Computed values

When AuLaSe2 (space group #58) (-1.5% biaxial strain in the (010) plane) is calculated with r²SCAN, the elastic strain energy is 1.371 meV atom⁻¹ and the mean in-plane stress σ_∥ (positive = tensile) is -0.513 GPa.
We ran revTPSS on TiScMg (space group #156) and found that its atomic volume is 20.7 Å^3/atom.